Task: estimate the r2SCAN meta-GGA result for MgCdZnSe2S [P1].
Answer: formation energy per atom -1.06 eV per atom

Q: What does rMS-RPBEl give for AuNa₄IBrCl [P2/m]?
A: The formation energy per atom is -1.17 eV per atom.

Task: estimate the r2SCAN meta-GGA result for the zirconium rhodium silicide Zr₂Rh₃Si [R-3m].
Answer: formation energy per atom -0.94 eV per atom

Task: estimate the DFT (PBEsol) result for In2GaB6 [R-3m].
Answer: formation energy per atom 0.48 eV per atom

Q: What does r2SCAN meta-GGA give for Ra2HgSeO6 [Fm-3m]?
A: The formation energy per atom is -1.59 eV per atom.

Q: What does r2SCAN meta-GGA give for CaCuGa₆ intermetallic [P4/mmm]?
A: The formation energy per atom is -0.31 eV per atom.

Task: estimate the HSE06 hybrid DFT result for Mg2Cd3S4Te [R3m].
Answer: formation energy per atom -0.97 eV per atom

Q: What does DFT-LDA give for vanadium(IV) selenide [P6₃mc] (remark: doubtful: it includes the strain energy of another functional's geometry)?
A: The formation energy per atom is -0.66 eV per atom.

Task: estimate the SevenNet-l3i5 (machine-learned potential) result for Sr2CaAlN3 [P4/mmm].
Answer: formation energy per atom -0.70 eV per atom

Task: estimate the r2SCAN meta-GGA result for Ni₄AuCuSn₂ intermetallic [Amm2].
Answer: formation energy per atom -0.04 eV per atom

Q: What does r2SCAN meta-GGA give for SrZnGa₂Sn intermetallic [Imm2]?
A: The formation energy per atom is -0.41 eV per atom.

Q: What does r2SCAN meta-GGA give for Mg4ZnO5 [C2/m]?
A: The formation energy per atom is -2.75 eV per atom.

Q: What does PET-OMAD-S (machine-learned potential) give for the cesium scandium telluride CsScTe₂ [C2/c]?
A: The formation energy per atom is -1.13 eV per atom.

Task: estimate the PET-MAD-S 1.6 (machine-learned potential) result for Pb3GeS3Se [R3m].
Answer: formation energy per atom -0.54 eV per atom

Task: estimate the DFT (PBEsol) result for Nb₃ZrCN₃ [Amm2].
Answer: formation energy per atom -1.22 eV per atom

Q: What does HSE06 hybrid DFT give for the hafnium zinc aluminum oxide Hf₄ZnAlO₂ [P-6m2] (remark: doubtful: it includes the strain energy of another functional's geometry)?
A: The formation energy per atom is -1.21 eV per atom.

Q: What does r2SCAN meta-GGA give for CaYZn [I4mm]?
A: The formation energy per atom is -0.19 eV per atom.

Task: estimate the r2SCAN meta-GGA result for potassium hexafluorotantalate(V) [R-3].
Answer: formation energy per atom -3.50 eV per atom

Task: estimate the DFT-LDA result for In₅P₂Sb₃ [I-4m2] (remark: doubtful: it includes the strain energy of another functional's geometry).
Answer: formation energy per atom -0.10 eV per atom

Q: What does r2SCAN meta-GGA give for MgLa₃Y₂ intermetallic [P4/mmm] (remark: doubtful: it relaxed to a cell whose proportions differ from the given one's by over 8%)?
A: The formation energy per atom is -0.01 eV per atom.

Q: What does DFT (PBEsol) give for the hafnium tin oxide HfSnO₄ [Pmn2₁]?
A: The formation energy per atom is -2.47 eV per atom.

Task: estimate the DFT (PBEsol) result for Mg2TiCd [P4/mmm] (remark: not the ground state).
Answer: formation energy per atom 0.04 eV per atom

Q: What does DFT-LDA give for HfPd₃Zn₂ intermetallic [P4/mmm] (remark: doubtful: it includes the strain energy of another functional's geometry)?
A: The formation energy per atom is -0.66 eV per atom.

Task: estimate the DFT (PBEsol) result for Rb₅CsCl₂Br₄ [C2/m].
Answer: formation energy per atom -1.91 eV per atom

Task: estimate the rVV10 result for InSbS2Se [P21/m].
Answer: formation energy per atom -0.38 eV per atom

Task: estimate the SG4 result for the beryllium zinc cadmium sulfide BeZnCd₄S₆ [Cm] (remark: doubtful: it includes the strain energy of another functional's geometry).
Answer: formation energy per atom -0.65 eV per atom

Q: What does PET-OMAD-S (machine-learned potential) give for Hf6Al3CN2 [C2/m]?
A: The formation energy per atom is -1.01 eV per atom.

Task: estimate the revTPSS result for YAuAgAl intermetallic [F-43m].
Answer: formation energy per atom -0.53 eV per atom

Task: estimate the HSE06 hybrid DFT result for Pt₂CdZn intermetallic [Pmmm].
Answer: formation energy per atom -0.57 eV per atom

Task: estimate the WC result for the magnesium cadmium rhodium germanide MgCd₃Rh₄Ge₂ [Cm] (remark: doubtful: it includes the strain energy of another functional's geometry).
Answer: formation energy per atom -0.33 eV per atom

Q: What does r2SCAN meta-GGA give for Hg3SSeTe [Cm]?
A: The formation energy per atom is -0.21 eV per atom.

Task: estimate the HSE06 hybrid DFT result for Hg₂Pb₃SSe₄ [R3m].
Answer: formation energy per atom -0.36 eV per atom